First-principles data

compound	case	method	Hirshfeld charge on the Hf atom [e]	Hirshfeld charge on each cyclopentadienyl ligand [e]	Hirshfeld charge on the Br atom [e]	Hirshfeld spin population on the Hf atom	Hirshfeld spin population on each cyclopentadienyl ligand	Hirshfeld spin population on the Br atom
gaseous HfCp2Br	name: bromobis(cyclopentadienyl)hafnium	ωB97X-D3(BJ)	0.38	-0.05	-0.28	0.73	0.13	0.01